Simulation summary

CoBe3O (cobalt beryllium oxide) (P-4m2, no. 115) / DFT-r2SCAN / bulk modulus: 160 GPa